* Pb3Bi2Se6 (space group R-3m): HSE06 with spin-orbit coupling E_inv (HSE06, negative for inverted bands) 0.10 eV, energy gap E_g from HSE06 with spin-orbit interaction 0.10 eV